DFT results

B1 indium arsenide by r2SCAN -> DOS within ~0.2 eV of EF 0.545 states/eV per atom, average vF 7.968 10⁵ m/s
Mg2Sc2O5 (P63/mmc, no. 194), ε = -4.5% along [1-100], all other strain components zero by PBEsol -> E_strained − E_unstrained 20.26 meV atom⁻¹, axial stress under uniaxial loading (tensile positive) -11.75 GPa